Computed values

gas-phase conversion of WO(CH3O)Cl3 to WO(CH3O)2Cl2 via protonolysis by CH3OH with release of HCl
functional: ωB97X-D3(BJ)
entropy of activation at 298 K with respect to the free reactants (singlet channel, 1 bar standard state): -171.5 J/(mol K)
ZPE contribution to ΔH‡ relative to the separated reactants on the singlet surface: -8.0 kJ/mol

gas-phase conversion of GeHI3 to GeI4 via protonolysis by HI with release of H2
functional: ωB97X-D3(BJ)
entropy of activation at 298 K with respect to the free reactants (singlet channel, 1 bar standard state): -139.4 J/(mol K)
ZPE contribution to ΔH‡ relative to the separated reactants on the singlet surface: -0.9 kJ/mol

gas-phase conversion of WCl5F to WCl4F2 via protonolysis by HF with release of HCl
functional: ωB97X-D3(BJ)
entropy of activation at 298 K with respect to the free reactants (singlet channel, 1 bar standard state): -147.7 J/(mol K)
ZPE contribution to ΔH‡ relative to the separated reactants on the singlet surface: -1.8 kJ/mol

ligand redistribution NbBr5(g) + SiH2Cl2(g) → NbHBr4(g) + SiHBrCl2(g)
functional: ωB97X-D3(BJ)
entropy of activation at 298 K with respect to the free reactants (singlet channel, 1 bar standard state): -181.0 J/(mol K)
ZPE contribution to ΔH‡ relative to the separated reactants on the singlet surface: 3.0 kJ/mol